DFT results

Formula	Space group	Theory	Mean atomic volume [Å3/atom]
Fe6O	P-31m	DFT (r2SCAN)	11.6
MnFe<sub>14</sub>Co	Cmmm	DFT-PBEsol	10.8